First-principles data

r²SCAN run on Mg4 S2 Se3 Zn1 (Imm2) finished: unit-cell parameter a = 4.085 Å, length of lattice vector b = 20.43 Å, cell length c = 5.770 Å, ρ = 3.197 g/cm3, mean nearest-neighbor separation = 2.450 Å, average distance from Se to its 4 nearest neighbors = 2.546 Å
r²SCAN run on L10 VIr (P4/mmm) finished: heat of formation = -0.6 eV atom⁻¹